Compound & Case & Method & Remark & Result \\
\hline
transition state of the gas-phase abstraction Pt(MeCp)(CH3)3 + CH3 → Pt(cyclo[C(CH2)CHCHCHCH])(CH3)3 + CH4 & doublet path & ωB97X-D3(BJ) & - & bond-breaking C···H distance 1.29 angstrom; C-H Mayer bond order (breaking bond) 0.56; incipient C–H bond distance 1.41 angstrom; forming-bond C-H Mayer BO 0.49 \\
argutite (GeO₂) & vacancy-assisted diffusion of substitutional N on O sites, path: the lowest for long-range travel, charge +1 & HSE06 & a rival form or path lies close; not checked against measurements & lowest eigenvalue of the saddle-point elastic dipole tensor relative to the orientation-averaged ground state (positive for lattice expansion) -10.3 eV; second-largest eigenvalue of the migration dipole tensor P_sad − ⟨P_gs⟩, ground state averaged over its orientations, positive sign for dilation 3.4 eV; largest principal value of the saddle-point elastic dipole tensor relative to the orientationally averaged ground-state dipole tensor (positive for lattice expansion) 10.2 eV \\
homoepitaxial Mo adatom at a close-packed step of Mo(110), Ge solute atoms sitting in every other site of the step edge & - & PBEsol & the same calculation in r2SCAN+rVV10 missed its lab check on barriers; the adatom is metastable, as it's lower once it enters or rearranges the surface; the added element's arrangement is assumed & E_a for hopping on the upper terrace 0.608 eV; barrier to adatom hopping along the ascending step edge, on the lower terrace side 0.671 eV; step-descent barrier by hopping, from the upper step edge 1.921 eV; saddle-point energy for hopping down the step relative to the terrace-diffusion saddle point 2.082 eV; downhill exchange barrier at the step, from the upper edge 0.352 eV; saddle-point energy for step descent by exchange relative to the terrace-diffusion saddle point 0.513 eV \\
clean Co(0001) surface & HfCl4 adsorbed on a full inhibitor layer of (dimethylamino)trimethylsilane (bound by SiMe3(NMe2) → SiC5H14N* + ½ H2; 2.0 per nm²), 1.47 nm² cell & rev-vdW-DF2//r²SCAN+rVV10 & not checked against measurements; it binds more strongly between the inhibitors & molecular adsorption energy (negative if bound) -0.55 eV \\
B-Ta₂O₅ & Ru interstitial (Ruᵢ) & HSE06 & not converged with the cell's size; a lower state may be missing; less sure for a partly filled d or f shell; a charge may not be stable; an unsure finite-size correction; the carriers may be the host's own; the host's gap is unsure; this method missed its lab check & charge-state transition level (+6/+5) referenced to the VBM 0.04 eV; charge-state transition level (+6/+5) under the CBM 4.72 eV \\
Ge(100)-(2×1), with one H on each dimer atom & reaction Ge-H* + SiMe3(NMe2) → Ge-SiMe3* + HNMe2 (ligand exchange on a hydrogen-ended surface), 1.28 nm² cell & r²SCAN+rVV10 & - & zero-point vibrational contribution to the activation energy out of the adsorbed precursor state 0.12 eV; zero-point vibrational contribution to the energy of the activated complex, relative to the separated reactants 0.13 eV; zero-point correction to E_ads before reaction 0.01 eV; zero-point correction to ΔE_rxn, from the separated reactants to the separated products 0.13 eV \\
Si & Ag at a substitutional site (AgSi), charge -1, spin 1, about C3v symmetry, nucleus: Ag with 4 Si at 2.41 to 2.46 Å, part of the defect and with the most spin & HSE06 & the ground state is unsure & integrated spin magnetization in the atom's Voronoi volume 0.318 electrons; integrated s spin density inside the atomic PAW sphere -0.004 electrons; N_p↑ − N_p↓ in the atom's PAW sphere 0.054 electrons; N_d↑ − N_d↓ in the atom's PAW sphere 0.068 electrons \\
reaction Hdmap* → dmap* + H* on Ni(111) & Hdmap: 1-dimethylamino-2-propanol, dmap: 1-dimethylamino-2-propoxide & harmonic transition-state theory on RPBE//rev-vdW-DF2 & - & log₁₀(k_−1/s⁻¹), reverse step, per site with θ = 1 for each reacting adsorbate, T = 300 °C 2.7; log₁₀ of the surface reaction probability per collision from the gas phase at 300 °C -15.8 \\